Compound, Space group, Method, Bulk modulus [GPa]
BaEr4Si5O17, No. 11, DFT (r2SCAN), 126
In3AlAs4, No. 215, r2SCAN+rVV10, 64